[r2SCAN meta-GGA] tetragonal Mn2Fe2Rh4B (P4/mmm, no. 123): ΔHf = -0.2 eV per atom
[r2SCAN meta-GGA] monoclinic KN3 (C2/m, no. 12): electronic dielectric constant = 2.42, lowest zone-center optical phonon frequency = 120 1/cm, ω_max(Γ) with LO–TO splitting = 2231 1/cm [experimental value: KN3 (I4/mcm): electronic permittivity = 2.3]
[r2SCAN meta-GGA] Mn4Co3Ir5Ga4 (P-43m): largest atomic magnetic moment = 3.63 Bohr magnetons, saturation magnetisation μ_0M_s = 0.00 T, unsigned degree of spin polarisation at EF = 0.0 %, energy of the lowest non-ferromagnetic order relative to the ferromagnetic state = -24.8 meV per magnetic atom
[r2SCAN+U] monoclinic CrThI4Br2 (C2/c, no. 15): ΔHf = -1.3 eV per atom
[GGA-PBEsol] double perovskite Sr2CuIrO6: ΔHf = -1.7 eV per atom
[r2SCAN meta-GGA] rhombohedral Tl2Pb(SeO4)2 (R-3m, no. 166): total magnetic moment per atom = 0.0 μB per atom
[r2SCAN+U] triclinic Fe2As2O7 (P1, no. 1): total magnetic moment per atom = 0.0 μB per atom
[r2SCAN meta-GGA] Eu2H3Cl (P-3m1): calculated density = 6.02 g/cm^3, decomposition energy ΔEd (compound minus competing phases) = 10 meV per atom, cohesive energy (E_coh) = 3.33 eV per atom
[GGA-PBE] orthorhombic Rb2Mn3Se4 (Ibam, no. 72): average volume per atom = 28 Å3/atom
[r2SCAN+rVV10] rhombohedral TlAgO2 (R-3m, no. 166): calculated density = 8.91 g/cm^3, decomposition energy ΔEd (compound minus competing phases) = 4 meV per atom, cohesive energy (E_coh) = 3.39 eV per atom, DOS at the Fermi level = 0.13 per eV per atom
[vdW-DF3-opt2] triclinic Hg2PdI6 (P-1, no. 2): total magnetic moment per atom = 0.0 μB per atom
[GGA-PBE] orthorhombic CeCr2B6 (Immm, no. 71), nonmagnetic calculation: theoretical electronic band gap = 0.0 eV
[r2SCAN+rVV10] wurtz-stannite Cu2HgSiS4: ΔHf = -0.5 eV per atom
[HSE06 hybrid DFT] SnO·2H2O (Cmc21): theoretical electronic band gap = 3.5 eV
[r2SCAN+U] tetragonal K3U4O12 (P4mm, no. 99): average volume per atom = 16 Å3/atom
[GGA-PBE] cubic Tl2NiPdF6 (Fm-3m, no. 225): largest atomic magnetic moment = 1.42 Bohr magnetons, saturation magnetisation μ_0M_s = 0.00 T
[r2SCAN+U] BaFe2O4 (I-4): theoretical electronic band gap = 3.1 eV
[HSE06 hybrid DFT] cubic SrI2 (Fd-3m, no. 227): theoretical minimum vertical gap between the valence and conduction bands = 4.85 eV
[GGA-PBE] cubic Ir2TiGa (Fm-3m, no. 225): average volume per atom = 15 Å3/atom
[r2SCAN meta-GGA] defect chalcopyrite HgGa2S4: calculated density = 4.86 g/cm^3, decomposition energy ΔEd (compound minus competing phases) = -28 meV per atom, cohesive energy (E_coh) = 3.24 eV per atom [experimental value: density = 5 g/cm³ (defect chalcopyrite)]
[r2SCAN meta-GGA] GdYCu2Te4 (Cccm): largest atomic magnetic moment = 7.01 Bohr magnetons, saturation magnetisation μ_0M_s = 0.00 T, energy of the lowest non-ferromagnetic order relative to the ferromagnetic state = -4 meV per magnetic atom
[r2SCAN+rVV10] tetragonal CsGeIBr2 (P4/mmm, no. 123): total magnetic moment per atom = 0.0 μB per atom
[r2SCAN+U+rVV10] CsTi2ICl4 (Cmmm): average volume per atom = 30 Å3/atom
[r2SCAN+U] orthorhombic MgFeVO4 (Imma, no. 74): ΔHf = -2.4 eV per atom